Calculated properties

Compound, Space group, Functional, Result
orthorhombic Sc3TaN4, Cmmm, r2SCAN, resistivity times mean free path along worst axis 14.2 ×10⁻¹⁶ Ω m²
monoclinic YSc2Zr3N6, C2/m, r2SCAN, resistivity times mean free path along worst axis 12.4 ×10⁻¹⁶ Ω m²
trigonal RhPt4Cu7, P-3m1, r2SCAN, resistivity times mean free path along worst axis 19.4 ×10⁻¹⁶ Ω m²; spin polarisation of current 14 %
orthorhombic Pd3Ag, Cmmm, r2SCAN, resistivity times mean free path along worst axis 9.00 ×10⁻¹⁶ Ω m²; spin polarisation of current -4 %
tetragonal BaIrZn2Ge, P4/mmm, r2SCAN, resistivity times mean free path along worst axis 23.0 ×10⁻¹⁶ Ω m²
monoclinic V4WMn, P2/m, r2SCAN, resistivity times mean free path along worst axis 13.0 ×10⁻¹⁶ Ω m²
hexagonal rhodium monoboride, -, r2SCAN, resistivity times mean free path along worst axis 22.7 ×10⁻¹⁶ Ω m²
Zr2PdGa, Amm2, r2SCAN, resistivity times mean free path along worst axis 20.4 ×10⁻¹⁶ Ω m²; spin polarisation of current 11 %
hexagonal YZnSi, P6_3/mmc, r2SCAN, resistivity times mean free path along worst axis 36.2 ×10⁻¹⁶ Ω m²
tetragonal Ti12CuIn3, P4/mmm, r2SCAN, resistivity times mean free path along worst axis 43.3 ×10⁻¹⁶ Ω m²; spin polarisation of current 16 %
tetragonal NbNi12Ge3, P4/mmm, r2SCAN, resistivity times mean free path along worst axis 146 ×10⁻¹⁶ Ω m²
orthorhombic YAgO, Cmce, r2SCAN, resistivity times mean free path along worst axis 59.0 ×10⁻¹⁶ Ω m²